Tetrakis(dimethylamido)zirconium adsorbed on clean Cu(111) surface (simulation cell cross-section 0.88 nm²) was studied in r2SCAN+rVV10 (remark: crowded by its periodic images), where its minimum N(molecule)–Cu(surface) distance equals 2.04 Å, its minimum Zr(molecule)–Cu(surface) distance equals 2.91 Å, its Δd_max(Zr–N)/d_0 upon adsorption equals 12 % and its adsorbate net charge from Bader analysis equals 0.05 e.